a mean-field microkinetic model on optB88-vdW//rev-vdW-DF2 (worse than guessing on published processes) predicts that plasma-free ALD of Rh on Rh(111) with (ethylcyclopentadienyl)(1,3-cyclohexadiene)Rh(I) dosed first and HCHO second (doses: 10 Pa for 2 s then 100 Pa for 10 s, with 5 s purges, chd: 1,3-cyclohexadiene) (remark: this model missed its lab check; the model has no sink for the precursor's carbon, so any that stays limits growth; self-limited growth, with solid C favoured) has a net GPC (Rh, 400 °C) of 0.61 atoms/nm².